Sr₂Bi₂O₅ (space group Pnma, no. 62) was studied in MACE-MPA-0 (machine-learned potential), where its enthalpy of formation equals -2.12 eV atom⁻¹.
Cu₈GaSi₂ (space group Immm, no. 71) was studied in DFT-LDA (remark: doubtful: it includes the strain energy of another functional's geometry), where its enthalpy of formation equals -0.03 eV atom⁻¹.
Sc6Sb3AsSe2 (space group C2/m) was studied in DFT (PBEsol), where its enthalpy of formation equals -1.30 eV atom⁻¹.
Sn3Ge5Te8 (space group Cm) was studied in rev-vdW-DF2, where its enthalpy of formation equals -0.13 eV atom⁻¹.
Within DFT-LDA, CaBiO₂I (space group I4mm, no. 107) is found to have an enthalpy of formation of -2.04 eV atom⁻¹.
Within MACE-MPA-0 (machine-learned potential), Ba₃Mg₆Pt₃AgAu₂ (space group Fmm2, no. 42) is found to have an enthalpy of formation of -0.63 eV atom⁻¹.
hexagonal perovskite cesium trichlorovanadate(II) was studied in DFT (PBEsol) (remark: not the ground state), where its enthalpy of formation equals -1.60 eV atom⁻¹.
Within r2SCAN meta-GGA, Mg₂Hg₄S₂Te₃Se (space group P1, no. 1) is found to have an enthalpy of formation of -0.56 eV atom⁻¹.
Within HSE06 hybrid DFT, Co2Al3Si (space group Fd-3m) is found to have an enthalpy of formation of -0.36 eV atom⁻¹.
Within AM05, Ba₂Pt₅Au₅ (space group Pmmm, no. 47) (remark: doubtful: it includes the strain energy of another functional's geometry) is found to have an enthalpy of formation of -0.44 eV atom⁻¹.
HfZr₂TiN₄ (space group C2/m, no. 12) was studied in PET-MAD-S 1.6 (machine-learned potential), where its enthalpy of formation equals -1.94 eV atom⁻¹.
Within DFT (PBEsol), KNaCdSnS4 (space group I-4) is found to have an enthalpy of formation of -0.84 eV atom⁻¹.
Within SCAN, Nb2MoSi2 (space group P4/mbm) (remark: doubtful: it includes the strain energy of another functional's geometry) is found to have an enthalpy of formation of -0.54 eV atom⁻¹.
Li3TaO4 (space group I-43m) was studied in r2SCAN meta-GGA, where its enthalpy of formation equals -2.71 eV atom⁻¹.
Rh8Al (space group I4/mmm) was studied in DFT (PBEsol), where its enthalpy of formation equals -0.17 eV atom⁻¹.
Sc₅Sb₃S (space group P6₃/mcm, no. 193) was studied in r2SCAN meta-GGA, where its enthalpy of formation equals -1.30 eV atom⁻¹.
Within r2SCAN meta-GGA, Li₆AgPdGa₄Al₆ (space group P-62m, no. 189) is found to have an enthalpy of formation of -0.32 eV atom⁻¹.
W₂SeTe₃ (space group P2₁/m, no. 11) was studied in revTPSS (remark: doubtful: it includes the strain energy of another functional's geometry), where its enthalpy of formation equals -0.21 eV atom⁻¹.
Within r2SCAN meta-GGA, La₃AlGa₃ (space group Imm2, no. 44) is found to have an enthalpy of formation of -0.69 eV atom⁻¹.
NbSiSb (space group P4/nmm) was studied in OFR2 (remark: doubtful: it includes the strain energy of another functional's geometry), where its enthalpy of formation equals -0.46 eV atom⁻¹.
Within HSE06 hybrid DFT, Mg₂HgZnSe₂S₂ (space group C2, no. 5) is found to have an enthalpy of formation of -1.02 eV atom⁻¹.
GaAlBAs₂P (space group C2, no. 5) was studied in r2SCAN meta-GGA, where its enthalpy of formation equals -0.26 eV atom⁻¹.
Mg₄Au₆InHg (space group P2/m, no. 10) was studied in HSE06 hybrid DFT, where its enthalpy of formation equals -0.44 eV atom⁻¹.
La₂YNi (space group P4mm, no. 99) was studied in PET-OMat-S (machine-learned potential), where its enthalpy of formation equals -0.14 eV atom⁻¹.
Y₆Bi₅Te (space group C2/m, no. 12) was studied in DFT-LDA (remark: doubtful: it includes the strain energy of another functional's geometry), where its enthalpy of formation equals -1.09 eV atom⁻¹.
Within r2SCAN meta-GGA, Nb₂FeGa₃ (space group P6₃/mmc, no. 194) (remark: doubtful: it includes the strain energy of another functional's geometry) is found to have an enthalpy of formation of -0.30 eV atom⁻¹.
PdPt₃Ge₂ (space group Pmc2₁, no. 26) was studied in SOGGA, where its enthalpy of formation equals -0.46 eV atom⁻¹.
Within MACE-MPA-0 (machine-learned potential), In₅As₂P₂Sb (space group P1, no. 1) is found to have an enthalpy of formation of -0.21 eV atom⁻¹.
Within r2SCAN meta-GGA, Sc₂Ag₂Ti₂Se₅S₃ (space group Cm, no. 8) is found to have an enthalpy of formation of -1.34 eV atom⁻¹.
V₅CrPd₂ (space group P-4m2, no. 115) was studied in r2SCAN meta-GGA (remark: doubtful), where its enthalpy of formation equals -0.11 eV atom⁻¹.
W2IrRh (space group P4/mmm) was studied in SG4 (remark: doubtful: it includes the strain energy of another functional's geometry), where its enthalpy of formation equals -0.23 eV atom⁻¹.
MgPb₄S₄Se (space group C2/m, no. 12) was studied in DFT (PBEsol), where its enthalpy of formation equals -0.71 eV atom⁻¹.